According to HSE, the Sr_Ga defect in GaN (+1 charge state, spin-1, near-Cs symmetry) has a net spin on all the Ga atoms of -0.04 electrons, a net spin on all the N atoms of 1.95 electrons and a net spin on all the Sr atoms of 0.09 electrons.

According to r²SCAN on HSE06 geometries, the Sn_P defect in GaP (+1 charge state, spin-1, near-C_3v symmetry) (remark: the ground state is unsure) has a net spin on all the Ga atoms of 0.56 electrons, a net spin on all the P atoms of 0.93 electrons and a net spin on all the Sn atoms of 0.51 electrons.

According to r²SCAN on HSE06 geometries, the Li_Ga–Si_Ga center in β-Ga2O3 in C2/m, monoclinic (charge +1, spin 1, on the Ga site with 4 O at a mean 1.84 Å and the Ga site with 4 O at a mean 1.84 Å, about C1 symmetry) has a net spin on all the Ga atoms of -0.04 electrons, a net spin on all the Li atoms of -0.01 electrons, a net spin on all the O atoms of 2.05 electrons and a net spin on all the Si atoms of 0.00 electrons.

According to r²SCAN on HSE06 geometries, the Ga_Hf–Y_Hf center in ordered Hf0.5Zr0.5O2 in Pc, monoclinic (polar o-phase, (001) planes stacked Hf/Zr/Hf/Zr, q = -1, spin state S = 1/2, local symmetry ~C1) (remark: a lower, rearranged state exists) has a net spin on all the Ga atoms of -0.01 electrons, a net spin on all the Hf atoms of 0.00 electrons, a net spin on all the O atoms of 1.03 electrons, a net spin on all the Y atoms of 0.00 electrons and a net spin on all the Zr atoms of -0.01 electrons.